First-principles data

| crystal | symmetry | case | experimental value | method | remark | result |
|---|---|---|---|---|---|---|
| Mo4SSe7 | Cm | - | - | LDA | - | m_h* (harmonic average over directions) 0.848 m_0 |
| α-VAg₃O₄ | - | - | - | PBEsol | - | m_h* (harmonic average over directions) 1.096 m_0 |
| AlScO₃ | C2/m, monoclinic | - | - | RPBE | doubtful | m_h* (harmonic average over directions) 2.304 m_0 |
| wurtzite GaP | P6₃mc, hexagonal | biaxial ε_∥ = -0.75%, (0001) plane | unstrained GaP (F-43m): hole mass 0.5 m_e (298 K) | PBEsol | - | m_h* (harmonic average over directions) 0.263 m_0; ΔE vs. the undeformed cell 1.446 meV per atom; mean in-plane stress (negative in compression) -1.553 GPa |
| Sn₂GeSiO₈ | Cmm2, orthorhombic | - | - | PBEsol | - | m_h* (harmonic average over directions) 1.472 m_0; polycrystalline shear modulus in the Voigt-Reuss-Hill approximation 116.6 GPa; isotropic Young's modulus in the Voigt–Reuss–Hill (VRH) scheme 296.8 GPa; ν_H 0.273; aggregate compressional wave velocity V_P 7.722 km/s |
| Zr₂CaBaO₆ | I-42m, tetragonal | - | - | r2SCAN | doubtful | m_h* (harmonic average over directions) 1.367 m_0 |
| HfSnSi₂O₈ | Imm2, orthorhombic | biaxial ε_∥ = +1.6%, (001) plane | - | PBEsol | - | m_h* (harmonic average over directions) 1.673 m_0; ΔE vs. the undeformed cell 5.101 meV per atom; mean in-plane stress (negative in compression) 5.293 GPa |
| PtS2 | - | sheet | - | PBE | doubtful | m_h* (harmonic average over directions) 0.780 m_0 |
| HfGeO4 | I41md | - | - | PBEsol+U | - | m_h* (harmonic average over directions) 1.759 m_0 |
| ordered Ga₀.₅Al₁.₅O₃ | R3, rhombohedral | biaxial ε_∥ = +0.8%, (0001) plane | - | PBE | - | m_h* (harmonic average over directions) 1.964 m_0; ΔE vs. the undeformed cell 1.693 meV per atom; mean in-plane stress (negative in compression) 4.035 GPa |
| WHfO₅ | I4mm, tetragonal | - | - | PBEsol | doubtful | m_h* (harmonic average over directions) 1.554 m_0 |
| rutile TiO2 | P42/mnm | - | TiO2 (anatase, I41/amd): hole mass 0.8 m_e (298 K) | PBEsol | - | m_h* (harmonic average over directions) 2.885 m_0 |
| Ga₂Al₂SiO₈ | C2/m, monoclinic | under uniaxial strain of +1.6% in the [100] direction, other dimensions fixed | - | PBEsol | - | m_h* (harmonic average over directions) 3.106 m_0; ΔE vs. the undeformed cell 1.574 meV per atom; uniaxial stress (tension positive) 3.637 GPa |
| TiSiO₄ | C2, monoclinic | - | - | optB88-vdW | doubtful | m_h* (harmonic average over directions) 2.101 m_0 |
| AlScY₂N₄ | R-3m, rhombohedral | - | - | WC | doubtful: the gap is so narrow that the bands may be inverted | m_h* (harmonic average over directions) 0.403 m_0 |
| GaInCdO₄ | Imma, orthorhombic | biaxial ε_∥ = -0.75%, (100) plane | - | LDA | doubtful | m_h* (harmonic average over directions) 1.328 m_0 |